We ran LAK on r2SCAN geometries on a Ga atom (neighbours O at 1.81, 1.82, 1.82 and 1.92 Å; nearest metal Zn at 2.89 Å; 2.36 Å from the defect) at interstitial H (charge +1; as a hydroxyl; nearest metals Ga at 2.4 Å, Zn at 2.6 Å, Ga at 2.6 Å, In at 2.7 Å and In at 2.7 Å) in InGaZnO₄ (amorphous, quench rate = 270 K/ps) (remark: such values missed their lab check; a learned potential made the glass) and found that its quadrupole coupling C_Q of ⁷¹Ga is 25.8 MHz and its field-gradient asymmetry η is 0.48.